Calculated properties

[LAK on r²SCAN geometries] underdense amorphous InGaZnO4 of density 5.53 g/cm³, In atom (bonded to 6 O; 3.68 Å from the defect) at an O vacancy (charge +2; the missing O was bonded to 3 In and 1 Ga; nearest metals In at 1.7 Å, Ga at 2.5 Å, In at 2.5 Å, In at 2.6 Å and Zn at 3.0 Å) (remark: such values missed their lab check, which had only other elements; a learned potential made the glass; includes a lasting rearrangement of the glass): quadrupole coupling C_Q of ¹¹⁵In = 271 MHz